Computed values

crystal, symmetry, system, method, remark, result
K2NaAuO (potassium sodium gold oxide), P4/mmm, -, PBEsol+D3, without LO-TO splitting, highest Γ-point phonon frequency 414 1/cm
Cs2MgC2O6, R-3m, -, r2SCAN, -, lowest q = 0 optical phonon frequency ν_opt (minus sign if imaginary) 54.59 1/cm
TaFe2Rh intermetallic, I4/mmm, -, PBEsol, -, D(E) averaged from about 0.2 eV below to about 0.2 eV above EF 0.995 states/eV per atom; avg. Fermi velocity vF 2.762 10⁵ m/s; degree of spin polarisation around EF -49.14 %; Hill-averaged shear modulus GH 44.26 GPa; Young's modulus E in the Hill approximation 124.0 GPa; elastic tensor component C11 275.2 GPa
CdZnIn4O8 (cadmium zinc indium oxide), R3m, -0.8% biaxial strain in the (0001) plane, HSE06, -, mean atomic volume 13 A^3/atom
In2BiSe, R-3m, -, PBEsol, -, D(E) averaged from about 0.2 eV below to about 0.2 eV above EF 0.419 states/eV per atom; avg. Fermi velocity vF 8.704 10⁵ m/s; Hill-averaged shear modulus GH 16.61 GPa; Young's modulus E in the Hill approximation 45.13 GPa; elastic tensor component C11 74.24 GPa; elastic tensor component C12 40.03 GPa
CrSn2 intermetallic, P6222, -, PBEsol, not the ground state, lowest q = 0 optical phonon frequency ν_opt (minus sign if imaginary) 43.55 1/cm
TiWP2 (titanium tungsten phosphide), P-3m1, -, r2SCAN, -, a 3.236 Å; c 6.497 Å; mass per unit volume 8.278 g/cm3; average nearest-neighbor distance 2.473 Å
La2Cu, P-3m1, -, PBEsol, -, formation energy 0.1 eV atom⁻¹
Cs3H2F, Immm, +0.75% biaxial strain in the (001) plane, r2SCAN+D3(BJ), -, E_strain 0.275 meV per atom; mean biaxial stress (tension positive) 0.198 GPa
BaInP (barium indium phosphide), P3m1, -, PBEsol, -, bulk elastic modulus 38 GPa
B2NP, P-4m2, at 8 GPa, vdW-DF3-opt2, -, lowest q = 0 optical phonon frequency ν_opt (minus sign if imaginary) 407.2 1/cm
TlHCl, I4/mmm, -, mBJ, -, orientationally averaged effective hole mass (harmonic average) 1.108 m_e
Pb3SnSe3Te, R3m, -, r2SCAN, -, mean atomic volume 30 A^3/atom
ScTi2Co3 intermetallic, P4/mmm, -, HISS, -, mean atomic volume 13 A^3/atom
La2RuRhGe2, P-4m2, -, PET-OMat-S (machine-learned potential), -, bulk elastic modulus 63 GPa
Au3AsTe4, I-42m, -, HSE06, -, mean atomic volume 30 A^3/atom